At the DFT (PBEsol) level, Ir3Co (I4/mmm) (+2% uniaxial strain along [001], other dimensions held) shows a magnetic moment of 0.33 μB per atom.
At the DFT (PBEsol) level, Y3CuSe6 (P-1, triclinic) shows a ΔEf of -1.35 eV/atom.
At the DFT (r2SCAN) level, NiAu2AgIn2 (R3m) shows a density of states within about 0.2 eV of the Fermi energy of 0.501 states/eV per atom.
According to DFT (PBEsol), Li2C2N2SeS (P1) (P1 order with 67% unlike pairs) has a reciprocal of the direction-averaged inverse hole effective mass of 1.404 m0 and an E − E(Pm ordering) of -0.347 meV atom⁻¹.
According to DFT (r2SCAN), TiMoPt4 (Pmmm) has a ΔEf of -0.68 eV/atom.
At the DFT (r2SCAN) level, Ba3TaS6 (C2/m, monoclinic) shows a mean atomic volume of 29.0 A^3/atom.
At the r²SCAN+D3(BJ) level, Sc4Se3Te3 (R-3m) shows a computed smallest valence-to-conduction band gap at the same k-point of 1.273 eV.
According to DFT (PBEsol), CsGeBiCl6 (P312, trigonal) (with the lattice vectors of CsGeBiBr6) has a polycrystalline shear modulus in the Voigt-Reuss-Hill approximation of 1.43 GPa, a Hill-averaged Young's modulus of 3.95 GPa, an elastic stiffness coefficient c11 of 12.70 GPa, an elastic stiffness coefficient c12 of 10.61 GPa and an elastic stiffness coefficient c13 of 1.28 GPa.